LAK on r²SCAN geometries gives an O atom (bonded to 1 In, 1 Ga and 2 Zn; 3.15 Å from the defect) at an O vacancy holding two H (charge 0; as two H on metals; the missing O was bonded to 3 In and 1 Zn; nearest metals In at 2.0 Å, In at 2.1 Å, Zn at 2.5 Å, In at 2.6 Å and Zn at 3.2 Å) in amorphous In-Ga-Zn oxide (In:Ga:Zn = 2:1:3) (remark: such values missed their lab check; a learned potential made the glass; the sign means little, as η is near 1) a quadrupole coupling C_Q of ¹⁷O of 1.61 MHz.
ωB97M-V//r²SCAN+rVV10 predicts that the reaction WF6 → WF5* + F* (dissociative adsorption) on uncovered GaN(10-10) surface (0.99 nm² supercell) (remark: r2SCAN+rVV10 missed its lab check on barriers; a higher saddle may lie on the way; the saddle covers only a later part of the step; the saddle covers only part of the step) has a reverse barrier of 0.06 eV.
HSE06 ΔSCF predicts that a Si atom (bonded to 1 P at 2.29 Å and 3 Si at 2.33 to 2.36 Å; bonded to the added P; 2.5 Å into the Si from the interface) at a Si dangling bond (backed by two Si and one O) with P in place of the Si (charge 0; 1.1 Å into the Si from the interface) in a stack of SiO2-on-silicon system with (001) substrate orientation (remark: atoms' shifts narrowly missed their lab check; one small model of the interface; the frozen core made Si's shifts 12% too large in test molecules) has a core-level Si 2p binding-energy shift (relative to the mean line inside the Si without the defect) of -0.02 eV.
ωB97M-V//r²SCAN+rVV10 with a CCSD(T) cluster correction gives the reaction F* + H* → HF(g) (recombinative desorption) at the two atoms of one dimer (C-F and C-H) on otherwise H-covered diamond(001)-2×1 (1.01 nm² cell) (remark: not checked against measurements) a reaction energy (to the separated products) of 2.96 eV, a reaction energy (to the adsorbed products, before desorption) of 2.64 eV and a desorption energy of the gaseous product of 0.32 eV.
rev-vdW-DF2 gives the decomposition of chemisorbed or physisorbed CHC(O)CHCC to surface-bound CHCCHCC and O on Al/Ru-terminated RuAl(110) a C-O distance in the transition state (breaking bond) of 1.85 Å, a magnitude of the transition state's imaginary frequency (rigid slab) of 453 cm-1, a net Bader charge on the adsorbate in the transition state of -2.83 e and a zero-point correction to the forward barrier of -0.07 eV.
r²SCAN+rVV10//rev-vdW-DF2 gives the reaction AlI3* + CuI* → AlI4* + Cu* on Al/Cu-terminated θ-CuAl2(101) (remark: the same calculation in rev-vdW-DF2 missed its lab check; further bonds break past the saddle; the top lies below the separated reactants or products) an activation barrier from the separately adsorbed reactants of 0.53 eV.
HSE06 on r²SCAN geometries gives amorphous Hf2Si2O5N2 with one added Co atom (in charge state +2, EF = (E_VBM + E_CBM)/2, averaged over the most favourable site per cell) (remark: not checked against measurements; a learned potential made the glass) a solution energy (against a free Co atom) of -3.08 eV.
DFT (LDA) gives a bilayer of ZrSSe (S-Zr-Se from the bottom) sliding from AbC AbC to AbC BcA stacking (stacking order: bottom → top, anions: uppercase) (remark: not checked against measurements) a lattice constant (fixed at the lone layer's) of 3.657 Å, a change in the electrostatic potential step (vacuum above minus below) of -79.9 mV, a switchable 2D polarization (half the magnitude of the change in the vertical dipole per area) of 0.354 pC/m, a sliding barrier (out of AbC AbC stacking) of 45.41 meV per unit cell, a sliding barrier per area (out of AbC AbC stacking) of 3.920 meV/Å² and a sliding barrier (out of AbC BcA stacking) of 0.69 meV per unit cell.
r²SCAN-D4//ωB97X-D3(BJ) predicts that the gas-phase dissociative ionization e⁻ + NbF5(PMe3) → NbF5 + PMe3⁺ + 2 e⁻ (remark: not checked against measurements) has a thermochemical threshold energy at 0 K of 8.66 eV.
PBE0-D3(BJ) on r²SCAN+rVV10 geometries gives the reaction Si-O + H2S → Si-SH + H-O of one molecule with one Si-O bond in organosilicate glass (SiCOH) with one methyl group to each Si (modelled as Si22C22O33H66) (at one 1.65 Å bond picked for a low product, with the attacked Si bonded to 3 O and 1 C, and the leaving O to 2 Si at an angle of 128° to the bond) (remark: not checked against measurements; the glass is a bond-switching model) an energy of the molecule beside the bond before it reacts (relative to the free gas and the empty glass) of -0.24 eV.
rev-vdW-DF2//r²SCAN+rVV10 gives the ligand transfer F* + HI → I* + HF, which hands I to a top Hf atom (originally bonded to 6 F) on (100) facet of HfF4 (1.52 nm² supercell) (remark: not checked against measurements) an adsorption energy before reaction (negative if bound) of -0.48 eV, a reaction energy (from the separated reactants to the separated products) of 0.42 eV, a reaction energy (from the separated reactants to the adsorbed products, before desorption) of 0.04 eV and a desorption energy of the gaseous product of 0.38 eV.
r²SCAN on HSE06 geometries gives the Sn(Hf)–Ti(Hf) center in baddeleyite-type hafnium dioxide (charge -1, spin 1/2, about C1 symmetry, nucleus: O with 1 Hf at 2.01 Å, 1 Sn at 2.02 Å and 1 Ti at 2.06 Å, 2.06 Å from the atom with the most spin) a quadrupole coupling eQVzz/h of ¹⁷O of -2.76 MHz and a net spin on the atom (in its Voronoi cell) of -0.002 electrons.
r²SCAN+rVV10 predicts that polar orthorhombic (Pca21) ZrO2 with Y on 12.5% of the cation sites and compensating vacancies on 3.12% of the O sites (εxx = εyy = 0% referred to the polar phase's (001) plane, this phase's own lowest-energy orientation, one SQS realization, Zr28Y4O62) (remark: not checked against measurements) has a shortest edge of the pseudocubic cell of 5.101 Å, a middle edge of the pseudocubic cell of 5.154 Å and a longest edge of the pseudocubic cell of 5.283 Å.
r²SCAN+rVV10 gives AFE Pbca HfO2 containing substitutional N (3.12% of anion sites) and compensating O vacancies (1.56% of O sites) (epitaxially constrained to the polar phase's 0% biaxially strained (001) plane, in its own most stable orientation, Hf32O61N2 cell) a volume per cation site of 33.17 Å³ and a mean in-plane stress (positive if tensile) of 1.6 GPa.
rev-vdW-DF2 gives the reaction Ir(MeCp)(cod)* → Ir(cyclo[CCH2CH2CHCHCH2CH2CH])(MeCp)* + H* on Ir(211) precovered with 7.7 O per nm² (1.82 nm² cell, cod: 1,5-cyclooctadiene) (remark: this method missed its lab check on clean surfaces' barriers; it binds differently on the clean surface) an energy of the transition state less that on the clean surface, both relative to the gas of 3.66 eV.
DFT-HSE06 gives Zn on Hf's site near the interface of amorphous HfO2 on amorphous InGa3Zn2O8 (1.3 Å into the amorphous HfO2 from interface 2, at a site bonded to 6 O) (remark: one site in one model; a broken-symmetry spin state; this method missed its lab check) an isotropic O-17 hyperfine coupling of the atom with the most spin (charge state +1) of -74.2 MHz.
ωB97M-V/SMD//B3LYP-D4 with 12 explicit outer waters gives [TiO(C9H6NO)(OH)3]2- (solvent: water) (octahedral, singlet, ligand bound by 1 phenolic O and 1 ring N; ligand, in any protonation state: 8-hydroxyquinolinate) a total intrinsic atomic orbital charge on the outer waters of -0.75 e.
harmonic transition-state theory on RPBE//rev-vdW-DF2 gives the surface step Pt(CO)* → Pt* + CO* on the Si-terminated (011) facet of PtSi (axis convention b < a < c) at 15.8 Si/nm² precoverage (supercell area of 1.58 nm²) (remark: the surface itself rearranges; the search may have missed a lower arrangement of the layer) a log10 of the forward rate constant in s⁻¹ (200 °C) of -2.2, a log10 of the forward rate constant in s⁻¹ (300 °C) of 0.6, a log10 of the forward rate constant in s⁻¹ (400 °C) of 2.6 and a log10 of the backward rate constant in s⁻¹ (300 °C, per site at unit coverages) of 10.5.
RPBE//r²SCAN+rVV10 gives the reaction Li* + F* + H2O(g) → Li vacancy + Li(OH)(g) + HF(g) at a top Li atom (originally bonded to 5 F) on (100) facet of LiF (1.18 nm² supercell) (remark: r2SCAN+rVV10 missed its lab check on which materials etch) an overall reaction energy per atom removed of 4.01 eV.
DFT-r2SCAN predicts that the H(i)–H(i) center in zinc-blende gallium(III) phosphide (q = 0, D2d) has a bond length H-H (at the defect, 64-site cell, one k-point) of 0.749 Å and a net spin moment of 0 μB.
B2GP-PLYP-D3(BJ)//ωB97X-D3(BJ) predicts that the gas-phase dissociation Ga(OH)(Me-amd)2 → Ga(OH)(Me-amd) + Me-amd (Me-amd: N,N'-dimethylacetamidinato) (remark: not checked against measurements) has a bond dissociation energy at 0 K of 3.90 eV.
optB88-vdW//rev-vdW-DF2 gives a C5H5 adsorbate layer on the rhodium (100) surface (supercell area of 1.82 nm²) (remark: not checked against measurements; a forced packing, past saturation) a mean formation energy per adsorbate (3.9 per nm², against CH4(g) and H2(g)) of 4.25 eV.
r²SCAN on HSE06 geometries gives the P(In)–P(In) center in cubic indium(III) phosphide (#216) (charge -1, spin 1/2, about C1 symmetry, nucleus: P with 2 P at 2.23 to 2.24 Å, part of the defect and with the most spin) (remark: this charge is never the stable one; the isotropic part lacks core polarization) an isotropic ³¹P hyperfine coupling a of 623 MHz and an axial ³¹P hyperfine coupling b (A∥ = a + 2b) of 135 MHz.
DFT-r2SCAN predicts that the Cl(Te)–P(Te) center in zinc-blende ZnTe (charge 0, Cs symmetry, local vibrational mode: the 4th highest of 9, mostly of atoms other than the defect's P and Cl) (remark: may lie within the host's longitudinal optical band) has a share of the mode's kinetic energy (on a Zn 2.28 Å from the defect's P) of 0.21, a share of the mode's kinetic energy (on a Zn 2.33 Å from the defect's P, the higher in share of 2 such) of 0.21, a share of the mode's kinetic energy (on a Zn 2.33 Å from the defect's P, the lower in share of 2 such) of 0.21 and a share of the mode's kinetic energy (on a Zn 2.34 Å from the defect's P) of 0.16.
r²SCAN on r²SCAN+rVV10 geometries predicts that the reaction In-O + NH3 → In-NH2 + H-O of one molecule with one In-O bond in amorphous In2O3 (at one 2.15 Å bond picked as typical, with the attacked In bonded to 5 O, and the leaving O to 4 In at angles of 99°, 102° and 107° to the bond) (remark: not checked against measurements; a learned potential made the glass; other bonds change too; the search is unsure in glasses with a metal) has an energy of the molecule beside the bond before it reacts (relative to the free gas and the empty glass) of 2.71 eV.
DFT-PBEsol gives cubic zinc-blende ZnO with Ce substituted on 4.17% of the cation sites and 4.17% of the cation sites left vacant for charge compensation (zero external stress, random alloy modelled by one Zn44Ce2O48 SQS) (remark: not checked against measurements) an energy relative to the wurtzite phase of 15.8 meV per formula unit.
PBEsol on HSE06 geometries predicts that La on Al's site next to interstitial O in alpha-Al2O3 (R-3c) (charge -1, spin 1/2, about C1 symmetry, nucleus: Al with 6 O at 1.80 to 2.05 Å, 2.41 Å from the atom with the most spin) (remark: this charge is never the stable one; the isotropic part lacks core polarization) has an isotropic ²⁷Al hyperfine coupling a of -10.5 MHz and an axial ²⁷Al hyperfine coupling b (A∥ = a + 2b) of 1.06 MHz.
DD-PBE0 on HSE06 geometries gives the Li(Al)–Ti(Al) center in wurtzite aluminium nitride (#186) (charge 0, spin 1/2, about Cs symmetry, nucleus: N with 3 Al at 1.82 to 1.84 Å and 1 Li at 1.94 Å, 3.33 Å from the atom with the most spin, mean of 2 alike) (remark: the sign means little, as η is near 1) a quadrupole coupling eQVzz/h of ¹⁴N of -0.53 MHz.
r²SCAN with semicore states gives an O atom (bonded to 3 Ga at 1.78 to 2.03 Å) in amorphous In-Ga oxide (In:Ga = 1:2) (defect-free, quenched sample 8) (remark: such values missed their lab check; a learned potential made the glass) a quadrupole coupling C_Q of ¹⁷O of 5.28 MHz.
HSE06 on r²SCAN geometries gives an O atom (bonded to 3 In and 1 Zn; 3.99 Å from the defect) at interstitial H (charge -1; as a hydroxyl; nearest metals Zn at 2.6 Å, Zn at 2.6 Å, In at 2.7 Å, In at 2.7 Å and Zn at 3.0 Å) in a-InZnO (In:Zn = 1:1) (remark: such values missed their lab check; a learned potential made the glass; it may ionize in a larger cell; metals trap two of the electrons, and in HSE06 such forms are almost never as stable as charge +1; includes a lasting rearrangement of the glass; the sign means little, as η is near 1) a quadrupole coupling C_Q of ¹⁷O of 3.33 MHz.
ωB97M-V/C-PCM//B3LYP-D4 gives the oxidation of the Ge–Si bond in GeH(SiH3)(OH)-SiH3 (a cluster model of SiGe) by aqueous H2O2 in the presence of NH3 (3 extra explicit H2O, preassociated etchant at 1 mol/L, multistep oxidation) (remark: this method missed its lab check; the change with temperature is unreliable; ωB97M-V's barriers for Ge and SiGe are far above those from measured etch rates) a log10 of the Eyring rate per bond in s⁻¹ (80 °C, 1 mol/L of preassociated etchant) of 2.0.
rev-vdW-DF2 predicts that the band of the bend of CH bonded to two C and Hf (the 6th highest in wavenumber of 6 such; 3 modes per cell) at the reacting site before the step O-H* + (O)2Hf(C5H5)(NMe2)* → (O)3Hf(C5H5)* + HNMe2 (earlier: HfCp(NMe2)3 binds at O-H and loses NMe2 as HNMe2, then the grafted group loses NMe2 as HNMe2 to another O-H) on amorphous SiO2 with a surface OH density of 4.1 nm⁻² (1.5 nm² surface cell) (remark: not checked against measurements; one small patch, and a learned potential made the glass) has an infrared intensity (per cell, field normal to the surface) of 120 km/mol.